DFT results

Q: What does ωB97M-V//PBE0-D3(BJ) give for the gas-phase reaction Hf(SiMe3)(NMe2)3 → Hf(NMe2)3 + SiMe3 (remark: not checked against measurements)?
A: The bond dissociation enthalpy at 298 K is 293.5 kJ/mol, the Gibbs energy of reaction at 298 K and 1 bar is 237 kJ/mol, the Gibbs energy of reaction at 500 K and 1 bar is 197 kJ/mol and the Gibbs energy of reaction at 700 K and 1 bar is 157 kJ/mol.